Simulation summary

DFT (r2SCAN) run on FePtNi2 (Pmmm), (110) surface, 4.2 Å film finished: density of states within about 0.2 eV of the Fermi energy = 0.780 states/eV per atom, degree of spin polarisation around EF = -53.46 %, maximum local spin moment = 3.297 μB
DFT-PBEsol run on Ti₂GeSi₃(100) surface (C2, no. 5), 4.2 Å thick finished: density of states within about 0.2 eV of the Fermi energy = 0.650 states/eV per atom
PBEsol+U run on WTiIr₂O₈(010) surface (Immm, no. 71), 9.7 Å thick finished: density of states within about 0.2 eV of the Fermi energy = 0.680 states/eV per atom
DFT-PBEsol run on BaSr, (010)-oriented film, roughly 13 Å in thickness, corresponding to a {110} face of the cubic parent finished: density of states within about 0.2 eV of the Fermi energy = 1.188 states/eV per atom
AM05 run on Hf₂CN(110) surface (P4/mmm, no. 123), 9.1 Å thick finished: density of states within about 0.2 eV of the Fermi energy = 0.204 states/eV per atom
rev-vdW-DF2 run on CuGaO₂ (R3m, no. 160), nanosheet, 1-layer slab finished: density of states within about 0.2 eV of the Fermi energy = 0.368 states/eV per atom
DFT-PBEsol run on TiMoP₂(010) surface (Imm2, no. 44), 9.8 Å thick (remark: doubtful: the average over energy may be far from the value at the Fermi level itself, and can even change the other way) finished: density of states within about 0.2 eV of the Fermi energy = 0.518 states/eV per atom
DFT-PBEsol run on MnNbC₂(101̄0) surface (P6₃/mmc, no. 194), 4.9 Å thick (remark: doubtful) finished: density of states within about 0.2 eV of the Fermi energy = 0.683 states/eV per atom
r²SCAN+rVV10 run on NiAl3 (R-3m), (11-20) surface, 8.6 Å film finished: density of states within about 0.2 eV of the Fermi energy = 0.424 states/eV per atom
DFT (r2SCAN) run on HfCd, (110)-oriented film, roughly 9 Å in thickness, corresponding to a {100} face of the cubic parent finished: density of states within about 0.2 eV of the Fermi energy = 0.754 states/eV per atom
DFT-PBE run on Hf, (10-10) film, about 11 Å thick, with Ta for the outermost Hf finished: density of states within about 0.2 eV of the Fermi energy = 1.462 states/eV per atom
DFT-PBEsol run on LiAg₂Cd, (110)-oriented film, approximately 9 Å thick, with Zn on the outermost Cd sites (remark: doubtful) finished: density of states within about 0.2 eV of the Fermi energy = 0.396 states/eV per atom